With r2SCAN+rVV10, we obtain for corundum-type Mg4O9Ta2 a formation energy of -3.14 eV per atom. With r2SCAN+rVV10, we obtain for triclinic Ga3N20NiO56(10-1) (space group P1) (remark: may be polar) a surface energy of 0.24 J/m². Calculations on NiAs-type scandium monotelluride (space group P63/mmc) with DFT-PBEsol yield a bulk modulus of 71 GPa. With DFT-r2SCAN, we obtain for stannite Cu2HgGeS4 (space group I-42m) a bulk modulus of 77 GPa.